Co14Al (P4_2/mnm) | r2SCAN | largest atomic moment 2.05 μB | magnetisation 1.77 T | size of the spin polarisation at Fermi level 68 % | lead of parallel spins over the best other order 180 meV per magnetic atom